tetragonal PbSi4C5 in No. 82; GFN1-xTB (tight binding); compression modulus: 185 GPa
trigonal intermetallic NiAlCo in No. 156; SevenNet-0 (machine-learned potential); compression modulus: 162 GPa
Sb in Im-3m; PET-OMAD-S (machine-learned potential); compression modulus: 68 GPa; vs measured: Sb (R-3m): bulk modulus = 36.9 GPa (piston displacement)
half-Heusler lithium zinc nitride; MACE-MPA-0 (machine-learned potential); compression modulus: 121 GPa